Computed values

According to binary-encounter-Bethe (BEB) theory on Hartree-Fock orbitals with an ωB97M-V threshold, gaseous As(NMe2) (name: (dimethylamido)arsenic) (remark: not checked against measurements; a ground state's spin is unsure) has an ionization rate constant Kiz for Maxwellian electrons at Te = 2 eV of 7.7e-16 m³/s, an ionization rate constant Kiz for Maxwellian electrons at Te = 3 eV of 4.2e-15 m³/s, an ionization rate constant Kiz for Maxwellian electrons at Te = 5 eV of 2.1e-14 m³/s and an ionization rate constant Kiz for Maxwellian electrons at Te = 10 eV of 9.1e-14 m³/s.